We ran PET-MAD-S 1.6 (machine-learned potential) on HfZr2N3 in P-3m1 and found that its bulk modulus is 212 GPa.